DFT results

Formula & Space group & System & Method & Remark & Surface energy [J/m2] \\
\hline
CoPdNi2 & P-6m2 & (11-20) surface, 3.8 Å film & r²SCAN & doubtful: it includes the strain energy of another functional's geometry & 2.1 \\
ordered PbS$_{0.2}$Te$_{0.8}$ & C2/m & (100)-oriented surface, 12.9 Å film & GAM & doubtful: it includes the strain energy of another functional's geometry & 0.1 \\
Ir1 Sc1 Y1 & Pnma & (001)-oriented surface, 12.8 Å film & vdW-DF-C09 & doubtful: it includes the strain energy of another functional's geometry & 1.6 \\
Ni2 Sc1 Zn1 & P4/mmm & (110)-oriented surface, 6.6 Å film & LDA & doubtful: it includes the strain energy of another functional's geometry & 1.6 \\
Ag7 In3 & C2/m & (100)-oriented surface, 14.6 Å film & r2SCAN+D3(BJ)-ATM & - & 1.0 \\
Ni2 Sn1 Zr1 & Fm$\bar{3}$m & (110)-oriented surface, 8.8 Å film & r²SCAN & - & 1.6 \\
Mn1 Ni1 Se2 & P$\bar{3}$m1 & (10$\bar{1}$0)-oriented surface, 9.4 Å film & PBEsol+SOC & doubtful: it includes the strain energy of another functional's geometry & 0.5 \\
Ba1 P4 Pd2 & I4/mmm & (100)-oriented surface, 13.6 Å film & r2SCAN+rVV10 & doubtful: it includes the strain energy of another functional's geometry & 0.7 \\
Ni8 P1 & I4/mmm & (100)-oriented surface, 10.9 Å film & HSE06 & doubtful: it includes the strain energy of another functional's geometry & 1.4 \\
Hf2Co3Al & P63/mmc & (10-10) surface, 4.3 Å film & SevenNet-l3i5 (machine-learned potential) & - & 2.2 \\
Al1 As3 In2 & Imm2 & (010)-oriented surface, 18.9 Å film & PBEsol & - & 0.6 \\
Ir2 Sn3 & C2/c & (100)-oriented surface, 9.9 Å film & BLYP & doubtful: it includes the strain energy of another functional's geometry & 0.7 \\
Ba1 Cl1 N1 Sr1 & R3m & (11$\bar{2}$0)-oriented surface, 3.9 Å film & PET-OMAD-S (machine-learned potential) & - & 0.4 \\
RaCoN3 & C2/m & (010) surface, 8.9 Å film & r²SCAN & - & 0.5 \\
Al1 Ga4 La1 & Cmcm & (110)-oriented surface, 12.9 Å film & PBEsol & - & 0.8 \\
Sc3CoCu2 & Cmmm & (010) surface, 20.2 Å film & r²SCAN & doubtful: it includes the strain energy of another functional's geometry & 1.3 \\